Simulation summary

formula; system; theory; remark; oxygen-hydrogen bond length, charge state +7 [Å]; harmonic ν(O-H) at charge state +7 [cm⁻¹]; fundamental O-H stretch frequency (anharmonic), charge state +7 [cm⁻¹]; harmonic vibrational frequency of the O-D stretch, charge +7 [cm⁻¹]; anharmonic stretch wavenumber of the O-D bond, charge +7 [cm⁻¹]
C substituting for O, with H added, near the a-SiO2/a-InGaZnO4 interface; d_int = 1.7 Å (in a-InGaZnO4, from interface #1); r²SCAN; "one site in one model; the passivant doesn't stay bonded at the defect; its depth differs with its charge; this method missed its lab check"; 0.969; 3694; 3512; 2689; 2592